Calculated properties

Calculations on the (10-10) surface of La2CrAl3 (space group P63/mmc) (4.9 Å film) with r2SCAN+rVV10 yield a near-Fermi-level density of states (DOS, window half-width ≈ 0.2 eV) of 0.713 states/eV per atom, an electron spin polarization in an energy window around EF of 6.48 % and a maximum local spin moment of 3.718 Bohr magnetons.
Calculations on Cu4Ge2Te3Se3 (space group #1) with HSE yield a median optical transition energy of 3.365 eV.
Calculations on Zn2VFe3O8 (space group #166) with GGA-PBEsol (remark: doubtful) yield an a-axis lattice constant of 5.920 Å and a lattice parameter c of 14.46 Å.
Calculations on the Zr2IrP (010) surface (space group #11) (3.8 Å film) with SG4 yield a near-Fermi-level density of states (DOS, window half-width ≈ 0.2 eV) of 0.828 states/eV per atom.
Calculations on Y2Ir3Zn (space group R-3m) with HSE12s yield a near-Fermi-level density of states (DOS, window half-width ≈ 0.4 eV) of 0.520 states/eV per atom.
With HSE, we obtain for the (010) surface of MgCdZnTe3 (space group Imm2) (4.5 Å film) a computed band-gap energy of 3.0 eV.
With HSE, we obtain for TiTaSnTe6 (space group P1) a computed band-gap energy of 0.0 eV.
Calculations on NbW3C4 (space group #42) with HSE (remark: doubtful: it includes the strain energy of another functional's geometry) yield a mixing energy relative to WC and NbC in the P-6m2 structure of 13.03 meV per atom.
Calculations on the Au6CuAl2 (001) surface (space group #69) (18.6 Å film) with vdW-DF3-opt1 yield a WF of 5.0 eV.
With r²SCAN, we obtain for the Ru2PtNiAl4 (110) surface (space group #99) (4.3 Å film) a ⟨dNN⟩ of 2.494 Å, a z_max − z_min of the slab's atomic positions of 2.190 Å and a min. internuclear distance of 2.438 Å.
With GGA-PBEsol, we obtain for an I-on-Br substitution (I_Br) (site 2 of 2) in CaHBr2 (space group #2) (1 in 16) a ΔE_sub of 0.6 eV.
With PET-OMat-S (machine-learned potential), we obtain for a Bi-on-Te substitution (Bi_Te) in ordered BeSe0.5Te0.5 (space group #122) (1 in 16) a ΔE_sub of 2.3 eV.
Calculations on the BeHgS2 (100) surface (space group #33) (9.6 Å film) with GGA-PBEsol yield a computed band-gap energy of 1.8 eV.
With DD-RSH-CAM, we obtain for In substituting for Cd in PbCdI4 (space group C2/m) (1 in 6) (remark: doubtful) a computed largest Eg near the Fermi energy of 1.039 eV, a computed highest occupied to lowest unoccupied eigenvalue gap of 1.039 eV, a total magnetic moment per cell of 1 Bohr magnetons and a maximum local spin moment of 0.382 Bohr magnetons.
Calculations on the CsGeTaS5 (100) surface (space group #2) (13.2 Å film) with r²SCAN yield an electron affinity of 3.8 eV.
Calculations on a neutral O-site vacancy (V_O) (site 1 of 2) in FeZnSn2O6 (space group #146) (40-atom cell, from the pure elements) with r²SCAN (remark: doubtful: the reference from which the result counts may be unsound) yield a formation energy E_f of 3.3 eV.